- Ba2SSe [R-3m], -0.8% uniaxial strain along [0001]: PET-OMAD-S+D3(BJ) (machine-learned potential) energy relative to the unstrained structure 0.266 meV atom⁻¹, uniaxial stress (+ tensile, − compressive) -0.312 GPa
- TaMnRh2 [P4/mmm]: HSE (remark: doubtful: it relaxed to a cell whose proportions differ from the given one's by over 8%) V/N 14.9 Å^3/atom
- monoclinic BaCa3Ge4Zn4 [C2/m], -2.4% uniaxial strain along [001], other dimensions held: r²SCAN DOS within ~0.4 eV of EF 0.199 states/eV per atom, energy relative to the unstrained structure 6.216 meV atom⁻¹, uniaxial stress (+ tensile, − compressive) -3.668 GPa
- monoclinic MnNaO2 [P2/c]: HSE calculated bandgap 3.53 eV
- rhombohedral BaCu2Ni [R3m], on the lattice of BaIr2Ni: r²SCAN nearest-neighbor distance averaged over all atoms 2.621 Å, mean bond length between the Cu site and its 6 nearest neighbours 2.518 Å
- cubic CuNiTe [F-43m], at 15 GPa: DFT-LDA calculated bandgap 0.00 eV
- monoclinic GeSSnTe [Cm]: r²SCAN formation energy from the elements -0.20 eV/atom
- RuAsTe [P21/c]: RS-DDH calculated minimum vertical band gap 1.628 eV